Computed values

Within r²SCAN+U, the (110) surface plane of Ti2MnO4 [#88] (O-terminated, with Ti2O2 beneath and, on the other side, Mn-terminated, with O beneath) is found to have an averaged surface energy E_surf of 1.24 J/m^2 and a mean tensile surface stress τ (in-plane average) of 1.1 N/m.
The (001) surface plane of dicopper sulfate (Cu2SO4) [#70] (CuO2-terminated, with S beneath, from the bulk band edges) was studied in r²SCAN+rVV10, where its EA equals 3.57 eV.